DFT results

compound & space group & system & method & remark & result \\
\hline
GaCuMn & - & (11-20)-oriented slab, about 8 Å thick, with silver in place of the outermost copper & HISS & - & density of states within about 0.2 eV of the Fermi level 0.264 states/eV per atom; spin polarisation near the Fermi level -20.49 %; largest spin moment on one atom 4.266 μB \\
InBaP & - & (100)-oriented slab, thickness ≈ 8 Å, indices referred to the ordered cell, Ca substituted for the outermost Ba & r²SCAN & - & density of states within about 0.2 eV of the Fermi level 0.274 states/eV per atom \\
NiV8 & I4/mmm, #139 & (100) slab, 13.0 Å thick layer & r²SCAN & doubtful: the cells may be in different spin or electronic states, so their differences needn't come from the stated change & density of states within about 0.2 eV of the Fermi level 1.039 states/eV per atom \\
BaAl2Ge2 & I4/mmm & (101) surface, 12.1 Å film & EV93 & - & density of states within about 0.2 eV of the Fermi level 0.283 states/eV per atom \\
HfTiSe2Te2 & Cm & sheet, 1 layer & r2SCAN+D3(BJ) & - & density of states within about 0.2 eV of the Fermi level 0.225 states/eV per atom \\
ZrTiSi4 & Pmma & (100) surface, 7.2 Å film & LDA & - & density of states within about 0.2 eV of the Fermi level 0.423 states/eV per atom \\
Ni2YGe & P6_3/mmc, #194 & (10-10) slab, 7.0 Å thick layer & LDA & - & density of states within about 0.2 eV of the Fermi level 0.730 states/eV per atom \\
ZrCo2P2 & - & (100) film, about 7 Å thick (on the ordered crystal's own axes), with Mn for the outermost Co & GGA-PBEsol & - & density of states within about 0.2 eV of the Fermi level 0.868 states/eV per atom; spin polarisation near the Fermi level 13.72 %; largest spin moment on one atom 2.108 μB \\
In2Co & I4/mcm, #140 & (101) slab, 8.4 Å thick layer & GGA-PBEsol & - & density of states within about 0.2 eV of the Fermi level 0.887 states/eV per atom \\
Ag2Mg4Ca & P4_2/mnm, #136 & (001) slab, 11.3 Å thick layer & r²SCAN & doubtful & density of states within about 0.2 eV of the Fermi level 0.440 states/eV per atom \\
HfZr4Zn & P4/mmm & (110) surface, 8.9 Å film & r²SCAN & - & density of states within about 0.2 eV of the Fermi level 1.521 states/eV per atom \\
AgAl3 & Pmmn & - & OFR2 & - & density of states within about 0.2 eV of the Fermi level 0.292 states/eV per atom \\